Calculated properties

Ti2ZrS [Cmcm]; r2SCAN meta-GGA; crystal density 5.53 g/cm^3; energy relative to competing phases -40 meV atom⁻¹; electronic density of states at the Fermi level N(EF) 0.63 per eV per atom
chalcopyrite magnesium silicon arsenide; r²SCAN+rVV10; crystal density 3.62 g/cm^3; energy relative to competing phases -21 meV atom⁻¹; cohesive energy per atom 3.60 eV/atom
Ni4Sb3Te5 [R3]; r²SCAN+rVV10; crystal density 8.15 g/cm^3; energy relative to competing phases 49 meV atom⁻¹; cohesive energy per atom 3.59 eV/atom; electronic density of states at the Fermi level N(EF) 0.50 per eV per atom
Fe2B7 [Pbam]; r2SCAN meta-GGA; crystal density 4.83 g/cm^3; energy relative to competing phases 15 meV atom⁻¹; cohesive energy per atom 5.95 eV/atom; electronic density of states at the Fermi level N(EF) 0.17 per eV per atom